r2SCAN gives Au on the Si site in 4H-carborundum (Wyckoff 2b site, 4-fold coordinated by C, mean neighbour distance 1.89 Å) a distance from the Au atom to its nearest neighbour, C (charge -1) of 2.13 Å, a displacement of the Au atom from the lattice site (charge -1) of 0.02 Å, a distance from the Au atom to its nearest neighbour, C (charge -2) of 2.14 Å, a displacement of the Au atom from the lattice site (charge -2) of 0.02 Å, a distance from the Au atom to its nearest neighbour, C (charge -3) of 2.16 Å and a displacement of the Au atom from the lattice site (charge -3) of 0.02 Å.